{"formula": "3C-SiC", "case": "Sc_Si", "xc": "DFT-r2SCAN", "N_unpaired (q = 0)": 1, "N_unpaired (q = -1)": 0.0}
{"formula": "molybdenite (MoS2)", "sg": "P63/mmc, #194", "case": "In_Mo", "xc": "r2SCAN+rVV10", "remark": "the spin is unsure", "N_unpaired (q = -2)": 1, "local magnetic moment on the In atom in charge state -2, within its PAW sphere [Bohr magnetons]": 0.01}
{"formula": "monoclinic HfO2", "sg": "P21/c, #14", "case": "B_O, 4e site, 3 Hf + 1 O neighbors, mean distance 2.19 Å", "xc": "DFT-r2SCAN", "N_unpaired (q = -3)": 0.0, "local magnetic moment on the B atom in charge state 0, within its PAW sphere [Bohr magnetons]": 0.26, "local magnetic moment on the B atom in charge state -2, within its PAW sphere [Bohr magnetons]": 0.29}
{"formula": "ordered Ge0.25Si0.75", "sg": "P-4m2, #115", "case": "W_Si, ordered alloy, Wyckoff position 1c coordinated by 4 Si atoms at 2.36 Å on average", "xc": "DFT-r2SCAN", "remark": "the spin is unsure", "N_unpaired (q = 0)": 2, "N_unpaired (q = -1)": 1, "local magnetic moment on the W atom in charge state 0, within its PAW sphere [Bohr magnetons]": 1.49, "local magnetic moment on the W atom in charge state -1, within its PAW sphere [Bohr magnetons]": 0.79}
{"formula": "rutile TiO2", "sg": "P42/mnm", "case": "interstitial K", "xc": "DFT-r2SCAN", "remark": "a lower state may be missing", "N_unpaired (q = +1)": 0.0, "N_unpaired (q = 0)": 1}
{"formula": "zinc-blende BAs", "case": "N_i", "xc": "DFT-r2SCAN", "remark": "the spin is unsure; a lower state may be missing", "N_unpaired (q = +1)": 0.0, "N_unpaired (q = 0)": 1, "N_unpaired (q = -1)": 0.0, "local magnetic moment on the N atom in charge state 0, within its PAW sphere [Bohr magnetons]": 0.01}
{"formula": "zinc-blende AlSb", "case": "La_Al", "xc": "r2SCAN+rVV10", "N_unpaired (q = +1)": 1, "N_unpaired (q = 0)": 0.0, "local magnetic moment on the La atom in charge state +1, within its PAW sphere [Bohr magnetons]": 0.09}
{"formula": "ordered InAs0.25P0.75", "sg": "P-43m, #215", "case": "Ru_i, chemically ordered alloy", "xc": "r2SCAN+rVV10", "remark": "the spin is unsure; a lower state may be missing", "N_unpaired (q = +2)": 0.0, "N_unpaired (q = +1)": 3, "N_unpaired (q = 0)": 2, "local magnetic moment on the Ru atom in charge state +1, within its PAW sphere [Bohr magnetons]": 1.86, "local magnetic moment on the Ru atom in charge state 0, within its PAW sphere [Bohr magnetons]": 1.34}
{"formula": "ordered GeSe0.75S0.25", "sg": "P-1, #2", "case": "As_Se, ordered-alloy cell, site 2i, Ge coordination number 3, mean interatomic distance to these Ge atoms 2.57 Å", "xc": "r2SCAN+rVV10", "N_unpaired (q = 0)": 1, "N_unpaired (q = -1)": 0.0, "local magnetic moment on the As atom in charge state 0, within its PAW sphere [Bohr magnetons]": 0.09}
{"formula": "Al7BN8", "sg": "Cm, #8", "case": "H_N, ordered alloy structure, 2a position with a local environment of 1 B and 3 Al, site–neighbour distances averaging 1.83 Å", "xc": "DFT-r2SCAN", "N_unpaired (q = +2)": 0.0, "N_unpaired (q = 0)": 0.0, "N_unpaired (q = -1)": 1, "N_unpaired (q = -2)": 0.0, "local magnetic moment on the H atom in charge state -1, within its PAW sphere [Bohr magnetons]": 0.00}
{"formula": "α-Si3N4", "case": "Bi_Si, 6c Wyckoff site, 4 N neighbors, mean distance 1.74 Å", "xc": "DFT-r2SCAN", "N_unpaired (q = +1)": 0.0, "N_unpaired (q = 0)": 1, "N_unpaired (q = -1)": 0.0, "N_unpaired (q = -3)": 0.0, "N_unpaired (q = -4)": 1, "N_unpaired (q = -5)": 0.0}
{"formula": "BN", "sg": "F-43m, #216", "case": "Zn_i", "xc": "DFT-r2SCAN", "remark": "the spin is unsure; a lower state may be missing", "N_unpaired (q = +2)": 0.0}
{"formula": "monoclinic Ga2O3", "case": "Ca_Ga, 4i site, CN = 6 (O), mean d = 2.00 Å", "xc": "DFT-r2SCAN", "N_unpaired (q = 0)": 1, "N_unpaired (q = -1)": 0.0}
{"formula": "tetragonal ZrO2", "case": "Cu_i", "xc": "DFT-r2SCAN", "remark": "the spin is unsure; a lower state may be missing", "N_unpaired (q = +2)": 1, "N_unpaired (q = +1)": 0.0, "N_unpaired (q = -1)": 0.0, "local magnetic moment on the Cu atom in charge state +2, within its PAW sphere [Bohr magnetons]": 0.54}
{"formula": "tellurantimony (Sb2Te3)", "case": "Ta_Sb", "xc": "r2SCAN+rVV10", "remark": "the spin is unsure", "N_unpaired (q = +2)": 0.0, "N_unpaired (q = +1)": 1, "N_unpaired (q = 0)": 2, "local magnetic moment on the Ta atom in charge state +1, within its PAW sphere [Bohr magnetons]": 0.64, "local magnetic moment on the Ta atom in charge state 0, within its PAW sphere [Bohr magnetons]": 0.90}
{"formula": "ordered Hf0.5Zr0.5O2", "sg": "Cmmm, #65", "case": "Fe_Hf", "xc": "DFT-r2SCAN", "N_unpaired (q = +1)": 3, "N_unpaired (q = 0)": 4, "N_unpaired (q = -1)": 5, "N_unpaired (q = -2)": 4, "N_unpaired (q = -3)": 3, "local magnetic moment on the Fe atom in charge state +1, within its PAW sphere [Bohr magnetons]": 2.68}